| crystal | space group | case | theory | remark | result |
|---|---|---|---|---|---|
| Ti(OiPr)4 adsorbed on hydroxylated β-Ga2O3(010), with 5.8 terminal OH and 5.8 bridging OH per nm² | - | coverage 0.49 per nm², intact | HSE06-D3//r2SCAN+rVV10 | not checked against measurements | adsorption energy E_ads (negative = exothermic) -1.89 eV |
| clean Cu2O(111) | - | O atom (bonded to C, and to 2 Cu of the surface) of intact adsorbed Mo(CO)6, coverage 0.81 per nm² | PBEsol ΔSCF on r2SCAN+rVV10 geometries | its lab check passed, but had no case like this; another termination may be more stable; the surface is metastable, as it has a lower form; partly dissociated, with a bond stretched by over 18%; includes a rearrangement of the slab; a bond of the surface opens; less sure, as electrons probably drifted into a level that the hole pulls down | O 1s BE (vs. E_vac of the adsorbate-free surface, one-point calibration to experiment) 536.59 eV; O 1s BE shift from the substrate signal 0.58 eV |
| RhCl(PF3)2* dissociation into RhCl(PF3)* and PF3* on Rh(211) | - | - | optB88-vdW//rev-vdW-DF2 | the same calculation in rev-vdW-DF2 missed its lab check; a bond is so stretched that an adsorbate may be little more than its pieces; it probably has a faster way to split; no saddle, as the path falls straight to the products | maximum energy along the proposed reaction path, relative to the adsorbed reactant 0.21 eV |
| TaN (tantalum(III) nitride) | P-62m | interstitial Cr atom (Cr_i) | optB86b-vdW on r2SCAN geometries | not checked against measurements; may not be converged with the cell's size | E_sol(Cr) vs. bulk Cr 7.37 eV |
| amorphous indium-zinc oxide (1:2 In:Zn) | - | Zn atom (bonded to 4 O; to 5 O without the defect; 3.02 Å from the defect) at interstitial H (charge -1; as a hydroxyl; nearest metals Zn at 2.4 Å, Zn at 2.5 Å, In at 2.9 Å, Zn at 3.0 Å and In at 3.1 Å) | LAK on r2SCAN geometries | such values missed their lab check; a learned potential made the glass; it may ionize in a larger cell; metals trap two of the electrons, and in HSE06 such forms are almost never as stable as charge +1; includes a lasting rearrangement of the glass | ⁶⁷Zn NMR quadrupolar coupling parameter C_Q 29.2 MHz |
| W substituting for Ni at the Σ3 (111)[1-10] symmetric tilt grain boundary in CsCl-type NiAl | - | 3.52 solute atoms per nm² | LAK + Landauer transport | the same calculation in r2SCAN missed its lab check on pure metals' clean boundaries; may not be converged | additional specific resistance due to the solute 0.586 fΩ m²; areal resistance 1.30 fΩ m²; R̄ 58.4 %; Landauer conductance per unit cross-sectional area 0.4482 ×10¹⁵ S/m² |
| an O vacancy with added NH near the interface of amorphous HfO2 on amorphous SiO2 | - | 0.3 Å into the amorphous HfO2 from interface 1 | r2SCAN | one site in one model; a lower structure may be missing; not checked against measurements | ΔE_pass vs. gas-phase N2 and H2 molecules, negative if exothermic, E_F at the mid-gap of a-HfO2 -2.48 eV; reaction energy of defect + NH3 → passivated defect + H2 (negative if exothermic), Fermi level at mid-gap of amorphous HfO2 -1.49 eV |
| SiHF(ads) → SiF(ads) + H(ads) on the Ir(100) surface | - | - | r2SCAN+rVV10//rev-vdW-DF2 | the same calculation in rev-vdW-DF2 missed its lab check; the saddle is mainly another motion than the bond's breaking | forward barrier E_a,fwd, referenced to the adsorbed reactant 0.01 eV |
| HfZrO4 (hafnium zirconate) | Pc | interstitial N atom (N_i), net spin 0 μB at charge +3 and 1 μB at charge +2, in a metastable form at charge +3 | DD-r2SCAN + one-dimensional multiphonon theory with HSE06 coupling | the host also self-traps holes; such values missed their lab check badly, and real capture can be far faster | σ_p (direct multiphonon, 300 K, q = +2) 2.3e-18 cm² |
| AuAl2 (gold dialuminide) | Fm-3m | Cr in solid solution, rich limits set by the pure elements or spontaneous vacancies, ignoring other compounds | optB86b-vdW on r2SCAN geometries | the same calculation in r2SCAN missed its lab check | activation energy for Al-vacancy-mediated diffusion at equilibrium under Au-rich conditions, referenced to the most stable site 2.07 eV; Al-rich equilibrium activation enthalpy of diffusion via V_Al, with its most stable site as the zero of energy 2.77 eV |
| Cp2Mg on the clean Ta(110) surface | - | coverage 0.81 per nm², intact | r2SCAN+rVV10 | partly dissociated, with a bond stretched by over 18%; at best metastable, as a reacted form is lower in r2SCAN+rVV10 | energy cost of deforming the surface to its adsorbed geometry 0.96 eV; distortion energy of the adsorbate, E_dist,ads 9.41 eV; ΔE_int of the deformed adsorbate and slab -14.56 eV; non-local van der Waals contribution to the adsorption energy -1.05 eV |
| the aqueous conversion of [Ti(NO3)(H2O)5]²⁺ (pentagonal bipyramidal, doublet, ligand bound by 2 O) to [Ti(NO3)(H2O)7]²⁺ (square antiprismatic, doublet, ligand bound by 1 O) | - | balanced by liquid water; ligand, in any protonation state: nitrate | LC-ωPBE-D3(BJ)/SMD//B3LYP-D4 with no outer waters | not checked against measurements | standard Gibbs free energy change at 25 °C 52.1 kJ/mol |
| interstitial O atom in the vicinity of the a-SiO2/a-InGaZnO4 interface | - | 1.8 Å into the amorphous SiO2 from interface 1, bonded to 2 Si at charge +2, bonded to 2 Si at charge -2 | r2SCAN | one site in one model; shallow levels aren't counted; includes a wider rearrangement of the stack; the defect moves or rebonds away from this site; its depth differs with its charge | equilibrium trap charge state with E_F at E_v of a-InGaZnO4 2 e; equilibrium charge state at E_F = E_C in a-InGaZnO4 -2 e |
| SiGe (F-43m) with Be on 3.12% of the Ge sites (7.3×10²⁰ cm⁻³) | - | ordered alloy, periodic array of neutral dopants, at the undoped r2SCAN lattice, no spin-orbit coupling | HSE06 on r2SCAN geometries | not checked against measurements | zone-folding-corrected Fermi velocity ratio v_F(doped)/v_F(undoped band) 1; fraction of spectral weight remaining in the unfolded band at the Fermi surface (FS) 86 %; beryllium admixture in the band at the Fermi energy 4.7 %; pre-doping band weight on the replaced atom at E_F 1.9 % |
| hydrogen interstitial (H_i) in amorphous Ga-Zn oxide with Ga:Zn = 1:2 | - | 156-atom sample no. 5, Fermi level at the conduction band minimum, against ½H2 | HISS | a learned potential made the glass; the activation energy is too high, to judge by measurements | E_form,min + E_mig (long-range), charge +1 1.17 eV |
| wurtzite zinc monoxide | - | Cu-Mg pair (Cu_Zn–Mg_Zn), charge 0, spin 1/2, about C1 symmetry, nucleus: O with 1 Cu at 1.89 Å and 3 Zn at 1.99 Å, 1.89 Å from the atom with the most spin | r2SCAN on HSE06 geometries | in a test radical the isotropic part was over 25% off the all-electron value | isotropic part of the ¹⁷O hyperfine tensor -44.7 MHz; ¹⁷O dipolar hyperfine coupling T (A∥ = a_iso + 2T) -22.5 MHz |